Computed values

CsRbH2Br4 (space group I422) was studied in PET-OMat-S (machine-learned potential) (remark: without LO-TO splitting), where its highest-frequency Γ mode without LO–TO splitting equals 903 1/cm.